* CaTiGeO₅ in C2/c: DFT (r2SCAN) maximum directional lattice thermal conductivity at 300 K from the Boltzmann transport equation with r2SCAN 2.95 W/(m K)